Relaxed structures from a DFT study of Ga on B's site at the perfect screw dislocation in BN (F-43m)

They can include metastable forms and reference structures, such as a clean host or a free molecule. Learned potentials proposed many of the starting structures, and made any amorphous part.

The defect in the dipole's cell (B287GaN288, charge -1, net moment 1 μB), relaxed in r2SCAN:
576
Lattice="13.5706 -12.5353 1.2763 13.1723 12.5353 -1.2763 0 0 10.2107" pbc="T T T"
N 7.886 5.996 -0.607
B 9.378 6.502 -0.48
N 9.382 8.046 -0.457
N 10.879 3.886 -0.352
N 16.783 6.031 -0.352
B 18.262 6.562 -0.426
N 15.313 3.93 -0.268
B 12.355 4.419 -0.309
B 16.784 4.468 -0.32
N 12.35 5.98 -0.333
B 13.824 6.518 -0.308
N 13.819 8.08 -0.284
B 10.859 8.571 -0.338
B 15.287 8.62 -0.277
N 13.867 1.822 -0.153
B 15.322 2.363 -0.185
N 10.863 10.117 -0.249
N 15.271 10.187 -0.2
B 12.312 10.669 -0.17
N 12.469 -0.29 0.031
N 16.828 -0.244 0.026
B 9.505 0.198 0.01
B 25.099 0.209 0.014
B 2.744 0.285 0.02
B 13.909 0.253 -0.016
B 16.906 -1.813 0.19
N 8.151 -0.38 0.246
B 7.048 0.393 0.242
N 2.713 1.853 0.164
B 4.161 2.402 0.248
N 11.045 -2.395 0.253
N 4.162 3.956 0.337
N 19.941 -2.335 0.449
N 9.574 -4.471 0.457
B 19.949 -3.889 0.504
B 8.083 -1.852 0.482
N 7.131 1.869 0.504
B 22.024 2.33 0.503
N 22.014 3.911 0.516
B 5.639 4.481 0.455
B 7.133 6.541 0.599
B 6.573 -3.889 0.769
N 6.571 -2.327 0.816
B 21.465 -1.836 0.779
B 20.413 0.401 0.804
N 20.494 1.917 0.801
B 8.649 2.336 0.791
N 8.641 3.896 0.763
B 19.007 4.488 0.83
N 10.125 5.969 0.845
N 19.007 6.043 0.807
N 5.087 -4.411 0.868
N 17.525 3.957 0.946
B 10.13 4.413 0.865
B 11.606 6.497 0.921
B 16.041 6.544 0.946
N 11.606 8.05 0.949
B 17.519 2.391 1.036
N 13.102 3.904 1.001
B 14.572 4.442 0.997
N 14.567 6.006 0.969
N 16.035 8.109 0.967
B 13.073 8.592 1.003
B 3.554 -1.806 1.082
N 21.539 -0.386 1.051
N 11.658 1.798 1.081
N 16.064 1.849 1.118
B 13.117 2.338 1.082
N 13.065 10.155 1.082
B 14.516 10.702 1.119
N 25.863 -0.299 1.246
N 10.288 -0.316 1.343
N 14.657 -0.265 1.304
N 3.502 -0.233 1.25
N 19.047 -0.207 1.268
B 11.714 0.226 1.267
B 22.869 0.178 1.288
B 0.554 0.251 1.291
B 4.924 0.327 1.33
B 16.098 0.279 1.257
B 14.702 -1.832 1.432
N 11.893 -10.742 1.487
B 13.33 -10.199 1.477
B 13.263 -3.936 1.549
N 13.246 -2.374 1.469
N 17.682 -2.328 1.542
B 10.297 -1.875 1.526
N 4.91 1.883 1.521
N 13.305 -8.629 1.553
B 14.771 -8.089 1.557
N 14.764 -6.526 1.585
B 11.799 -6.032 1.632
B 16.238 -5.988 1.608
N 11.795 -4.471 1.604
N 16.229 -4.428 1.585
B 17.708 -3.892 1.624
B 19.153 -1.772 1.552
N 22.797 1.788 1.632
B 10.324 -8.119 1.69
N 10.321 -6.554 1.709
N 8.835 -2.411 1.703
B 6.367 2.416 1.705
N 19.213 -6.505 1.754
B 8.827 -3.941 1.777
N 6.389 3.949 1.78
N 20.706 -4.443 1.867
B 7.886 4.444 1.95
B 21.255 4.446 1.879
N 7.887 5.995 1.946
B 7.326 -5.982 1.957
N 7.326 -4.427 1.965
B 22.206 -3.949 2.05
N 22.221 -2.426 2.122
B 19.757 2.407 2.12
N 19.756 3.959 2.061
B 9.379 6.501 2.073
B 18.265 6.559 2.126
N 9.383 8.045 2.096
B 4.338 -3.894 2.203
B 5.787 -1.789 2.249
N 9.426 1.781 2.228
N 10.879 3.886 2.201
B 12.355 4.419 2.244
B 16.788 4.468 2.231
N 12.35 5.98 2.22
N 16.784 6.031 2.201
B 13.823 6.518 2.245
B 10.86 8.571 2.211
N 4.32 -2.322 2.281
B 23.679 -1.89 2.299
N 18.279 1.878 2.31
B 10.894 2.318 2.281
N 15.315 3.93 2.285
N 13.819 8.08 2.269
B 15.287 8.62 2.276
N 10.863 10.122 2.295
N 13.869 1.822 2.401
B 15.326 2.364 2.368
N 15.271 10.187 2.353
B 12.314 10.67 2.379
N 1.311 -0.265 2.526
N 23.682 -0.328 2.489
N 5.698 -0.201 2.531
B 13.911 0.253 2.539
B 18.305 0.321 2.479
N 12.47 -0.29 2.585
N 16.864 -0.236 2.575
B 9.505 0.198 2.563
B 25.102 0.216 2.558
B 2.748 0.285 2.573
N 14.09 -10.713 2.707
B 15.536 -10.167 2.741
N 15.46 -2.347 2.75
B 12.499 -1.856 2.723
B 16.923 -1.804 2.741
N 2.718 1.853 2.716
B 11.099 -10.221 2.83
N 15.521 -8.602 2.823
N 14.011 -4.45 2.835
B 15.481 -3.911 2.828
N 11.044 -2.397 2.806
N 8.151 -0.38 2.799
B 7.048 0.393 2.795
B 4.163 2.402 2.8
N 11.082 -8.645 2.906
B 12.554 -8.114 2.861
B 16.987 -8.061 2.877
N 12.546 -6.549 2.886
N 16.985 -6.504 2.907
B 14.018 -6.013 2.861
B 11.049 -3.954 2.892
N 4.163 3.956 2.89
B 9.572 -6.029 3.033
B 18.465 -5.975 2.981
N 9.573 -4.478 3.009
N 18.461 -4.417 2.96
N 19.951 -2.337 3.009
B 8.083 -1.853 3.035
B 22.033 2.325 3.008
B 5.64 4.481 3.007
B 19.951 -3.892 3.056
N 7.13 1.869 3.057
N 22.015 3.899 3.065
N 8.081 -6.529 3.162
B 7.133 6.54 3.153
B 6.574 -3.892 3.321
B 21.461 -1.858 3.332
N 20.508 1.866 3.336
B 8.649 2.336 3.344
N 8.641 3.896 3.316
N 5.087 -4.413 3.422
N 6.571 -2.328 3.369
B 10.13 4.413 3.418
B 19.014 4.474 3.378
N 10.125 5.969 3.397
N 19.012 6.032 3.357
N 17.533 3.952 3.496
B 14.572 4.443 3.549
N 14.566 6.007 3.521
B 11.605 6.498 3.474
B 16.041 6.543 3.497
N 11.604 8.054 3.501
N 16.035 8.109 3.52
B 3.554 -1.806 3.635
N 21.534 -0.388 3.566
B 20.428 0.387 3.564
N 11.657 1.798 3.633
B 13.116 2.338 3.634
B 17.539 2.392 3.581
N 13.101 3.904 3.553
B 13.072 8.594 3.556
N 13.063 10.157 3.634
N 16.078 1.849 3.665
B 14.515 10.703 3.671
N 25.866 -0.297 3.79
N 3.502 -0.233 3.804
N 19.075 -0.209 3.843
B 11.714 0.225 3.819
B 22.89 0.178 3.799
B 0.558 0.251 3.839
B 16.115 0.282 3.805
N 10.287 -0.317 3.896
N 14.667 -0.263 3.853
B 4.924 0.327 3.883
N 11.877 -10.739 4.021
B 13.331 -10.197 4.02
N 13.249 -2.373 4.021
B 14.707 -1.83 3.983
N 13.308 -8.629 4.104
B 14.773 -8.089 4.109
N 14.765 -6.526 4.137
N 16.231 -4.426 4.137
B 13.264 -3.936 4.101
N 17.69 -2.326 4.096
B 10.296 -1.877 4.079
B 19.166 -1.79 4.123
N 22.816 1.776 4.116
N 4.91 1.883 4.075
B 10.329 -8.123 4.239
B 11.799 -6.033 4.184
B 16.239 -5.987 4.16
N 11.795 -4.473 4.156
B 17.711 -3.892 4.177
N 10.321 -6.559 4.261
N 19.214 -6.505 4.306
B 8.827 -3.947 4.328
N 8.835 -2.414 4.255
B 6.367 2.415 4.258
N 6.389 3.949 4.333
N 20.706 -4.445 4.421
B 21.261 4.436 4.433
B 7.33 -5.997 4.505
N 7.329 -4.437 4.513
B 7.886 4.443 4.503
N 7.887 5.995 4.499
B 22.206 -3.952 4.603
N 19.764 3.944 4.614
B 9.378 6.501 4.626
N 9.381 8.045 4.649
N 22.218 -2.426 4.671
B 19.752 2.402 4.691
B 18.264 6.555 4.676
B 4.337 -3.895 4.754
N 4.319 -2.323 4.833
B 23.683 -1.895 4.843
B 5.787 -1.789 4.8
N 9.426 1.781 4.78
B 10.894 2.318 4.833
N 10.878 3.887 4.753
N 15.315 3.93 4.834
B 12.355 4.419 4.796
B 16.787 4.467 4.781
N 12.349 5.981 4.772
N 16.784 6.029 4.751
B 13.823 6.519 4.797
N 13.818 8.081 4.821
B 10.858 8.574 4.765
B 15.286 8.621 4.828
N 10.859 10.125 4.848
N 13.868 1.822 4.949
N 18.283 1.874 4.866
B 15.325 2.363 4.915
N 15.27 10.188 4.905
B 12.31 10.672 4.932
N 23.687 -0.347 5.013
N 1.309 -0.264 5.078
N 12.47 -0.29 5.135
N 5.698 -0.2 5.083
N 16.869 -0.237 5.129
B 9.505 0.197 5.115
B 25.111 0.211 5.1
B 2.745 0.285 5.126
B 13.912 0.253 5.088
B 18.305 0.317 5.052
N 14.094 -10.712 5.251
B 15.539 -10.167 5.29
N 15.462 -2.348 5.302
B 12.499 -1.856 5.274
B 16.925 -1.807 5.296
B 7.048 0.392 5.348
N 2.714 1.853 5.269
B 11.117 -10.223 5.358
N 15.522 -8.602 5.375
B 12.557 -8.114 5.412
B 16.987 -8.062 5.43
N 12.547 -6.549 5.438
B 14.019 -6.013 5.413
N 14.011 -4.45 5.388
B 11.049 -3.955 5.444
B 15.482 -3.912 5.38
N 11.044 -2.398 5.357
N 8.151 -0.381 5.35
B 4.161 2.402 5.353
N 4.162 3.955 5.443
N 11.086 -8.648 5.453
N 16.985 -6.505 5.459
B 18.465 -5.976 5.534
N 18.46 -4.419 5.513
B 22.078 2.301 5.495
B 9.573 -6.033 5.584
N 9.573 -4.481 5.56
B 19.951 -3.896 5.611
N 19.948 -2.34 5.563
B 8.082 -1.854 5.586
N 7.13 1.869 5.61
N 22.028 3.885 5.614
B 5.639 4.481 5.56
N 8.083 -6.537 5.712
B 7.133 6.539 5.706
B 6.573 -3.892 5.87
N 6.571 -2.329 5.919
B 21.464 -1.865 5.892
N 20.521 1.848 5.905
B 8.649 2.335 5.896
N 8.641 3.896 5.868
B 19.007 4.471 5.935
N 10.125 5.97 5.95
N 19.009 6.031 5.906
N 5.087 -4.415 5.972
N 17.526 3.951 6.046
B 10.13 4.413 5.97
B 11.605 6.499 6.026
B 16.041 6.543 6.049
N 21.541 -0.398 6.12
B 17.515 2.388 6.132
N 13.101 3.904 6.105
B 14.572 4.442 6.1
N 14.567 6.006 6.073
N 11.604 8.054 6.053
N 16.035 8.108 6.071
B 13.071 8.595 6.108
B 3.553 -1.806 6.187
B 20.432 0.372 6.162
N 11.658 1.798 6.184
N 16.063 1.848 6.21
B 13.117 2.338 6.185
N 13.061 10.157 6.187
B 14.513 10.703 6.224
N 25.859 -0.298 6.343
B 22.923 0.146 6.316
N 10.287 -0.317 6.447
N 14.662 -0.265 6.402
N 3.501 -0.233 6.356
N 19.072 -0.215 6.41
B 11.714 0.225 6.37
B 0.551 0.252 6.394
B 4.923 0.327 6.436
B 16.106 0.278 6.358
N 11.907 -10.742 6.548
B 14.704 -1.832 6.534
N 22.936 1.687 6.505
B 13.343 -10.199 6.562
N 13.247 -2.374 6.572
B 10.296 -1.876 6.63
N 4.908 1.883 6.627
N 13.309 -8.629 6.655
B 14.773 -8.089 6.662
N 14.765 -6.526 6.689
B 11.8 -6.034 6.737
B 16.238 -5.989 6.713
N 11.795 -4.473 6.709
N 16.229 -4.428 6.69
B 13.263 -3.937 6.653
B 17.708 -3.895 6.731
N 17.685 -2.329 6.65
B 19.165 -1.796 6.687
B 10.333 -8.126 6.791
N 10.321 -6.56 6.813
N 8.835 -2.413 6.806
B 6.367 2.415 6.811
N 19.213 -6.507 6.859
B 8.827 -3.944 6.878
N 6.389 3.949 6.886
N 20.704 -4.446 6.974
B 21.241 4.493 6.996
B 7.323 -5.983 7.05
N 7.326 -4.43 7.06
B 7.886 4.444 7.056
N 7.886 5.995 7.052
B 22.205 -3.951 7.158
N 22.215 -2.428 7.224
N 19.745 3.948 7.174
B 9.378 6.502 7.179
B 18.263 6.559 7.229
N 9.381 8.046 7.201
B 4.337 -3.895 7.306
N 9.427 1.781 7.333
B 19.662 2.39 7.292
N 10.879 3.886 7.306
B 12.355 4.419 7.349
B 16.785 4.466 7.335
N 12.35 5.981 7.324
N 16.783 6.029 7.304
B 13.823 6.518 7.349
B 10.858 8.574 7.318
N 4.319 -2.323 7.385
B 23.676 -1.886 7.408
B 5.787 -1.789 7.353
N 18.226 1.869 7.406
B 10.895 2.318 7.386
N 15.314 3.929 7.387
N 13.818 8.081 7.374
B 15.286 8.621 7.38
N 10.86 10.122 7.404
N 13.867 1.822 7.503
B 15.322 2.363 7.469
N 15.27 10.188 7.458
B 12.309 10.672 7.487
N 1.306 -0.264 7.631
N 23.676 -0.339 7.585
N 5.698 -0.201 7.636
B 13.909 0.252 7.64
B 18.285 0.292 7.619
N 12.469 -0.29 7.687
N 16.846 -0.244 7.677
B 9.505 0.198 7.667
B 25.092 0.212 7.667
B 2.743 0.285 7.679
N 14.084 -10.714 7.808
B 15.532 -10.168 7.846
B 12.498 -1.855 7.826
B 16.911 -1.814 7.847
N 2.712 1.853 7.823
B 11.154 -10.243 7.877
N 15.519 -8.604 7.929
N 14.009 -4.452 7.94
B 15.477 -3.916 7.933
N 11.044 -2.396 7.909
N 15.453 -2.352 7.853
N 8.151 -0.381 7.903
B 7.048 0.393 7.899
B 4.16 2.401 7.906
N 11.081 -8.653 8.005
B 12.552 -8.116 7.968
B 16.985 -8.063 7.983
N 12.546 -6.549 7.991
N 16.983 -6.507 8.012
B 14.017 -6.015 7.966
B 11.05 -3.951 7.996
Ga 21.974 2.246 7.982
N 4.161 3.955 7.995
B 9.575 -6.02 8.135
B 18.464 -5.977 8.087
N 9.574 -4.474 8.111
N 18.457 -4.422 8.066
N 19.936 -2.337 8.109
B 8.083 -1.853 8.138
B 5.638 4.481 8.113
B 19.948 -3.894 8.163
N 7.13 1.869 8.162
N 22.001 4.08 8.194
N 8.07 -6.503 8.251
B 7.132 6.541 8.258
B 6.573 -3.891 8.423
B 21.456 -1.835 8.43
B 8.649 2.336 8.449
N 8.641 3.896 8.421
N 5.087 -4.414 8.523
N 6.571 -2.328 8.472
N 20.279 1.826 8.549
B 10.13 4.413 8.523
B 19 4.487 8.494
N 10.125 5.97 8.502
N 19.007 6.041 8.46
N 17.521 3.954 8.602
N 14.567 6.006 8.626
B 11.605 6.498 8.579
B 16.041 6.543 8.603
N 11.605 8.053 8.606
N 16.035 8.109 8.624
B 3.553 -1.806 8.74
N 21.517 -0.375 8.663
N 11.658 1.798 8.738
B 13.116 2.338 8.739
B 17.51 2.389 8.699
N 13.101 3.904 8.658
B 14.572 4.442 8.654
B 13.072 8.594 8.661
N 13.062 10.156 8.74
N 16.06 1.847 8.77
B 14.514 10.703 8.777
N 25.858 -0.298 8.901
N 3.501 -0.233 8.908
B 11.714 0.226 8.923
B 0.549 0.251 8.948
B 16.096 0.276 8.912
N 10.287 -0.316 9
N 14.655 -0.266 8.956
N 18.983 -0.262 8.957
B 22.87 0.161 8.981
B 4.923 0.327 8.988
B 20.35 0.353 8.97
N 11.869 -10.749 9.122
B 13.32 -10.201 9.13
N 13.246 -2.372 9.126
B 14.7 -1.833 9.088
N 13.301 -8.632 9.211
B 14.768 -8.092 9.216
N 14.762 -6.529 9.243
N 16.224 -4.434 9.243
B 13.264 -3.934 9.206
N 17.666 -2.346 9.202
B 10.297 -1.875 9.183
B 19.128 -1.802 9.223
N 4.908 1.883 9.18
B 11.804 -6.022 9.29
B 16.235 -5.992 9.266
N 11.798 -4.465 9.261
B 17.699 -3.901 9.283
B 10.324 -8.084 9.359
N 10.336 -6.531 9.366
N 19.212 -6.506 9.412
B 8.827 -3.941 9.433
N 8.835 -2.411 9.36
N 22.874 1.715 9.412
B 6.367 2.415 9.363
N 6.389 3.949 9.438
N 20.703 -4.443 9.525
B 21.251 4.482 9.547
B 7.322 -5.979 9.615
N 7.327 -4.428 9.618
B 7.886 4.444 9.608
B 22.203 -3.945 9.708
N 19.741 3.979 9.724
N 22.217 -2.425 9.776
B 19.693 2.432 9.817
B 4.337 -3.894 9.859
N 4.32 -2.322 9.938
B 5.787 -1.789 9.906
N 9.427 1.781 9.886
B 10.895 2.318 9.939
B 23.681 -1.896 9.965
N 18.236 1.876 9.99
N 23.691 -0.362 10.16
N 1.307 -0.264 10.184
N 5.698 -0.2 10.188
B 18.256 0.293 10.167
N 14.081 -10.714 10.363
B 15.531 -10.168 10.398
N 15.45 -2.353 10.408
B 12.498 -1.855 10.38
B 11.1 -10.235 10.519
N 15.518 -8.604 10.481
B 12.549 -8.116 10.521
B 16.985 -8.062 10.536
N 12.546 -6.549 10.545
B 14.017 -6.015 10.519
N 14.008 -4.452 10.494
B 15.476 -3.916 10.486
N 11.075 -8.645 10.568
N 16.983 -6.506 10.565
B 18.464 -5.976 10.64
N 18.458 -4.42 10.618
B 11.051 -3.949 10.55
B 9.573 -6.015 10.695
N 8.072 -6.501 10.835
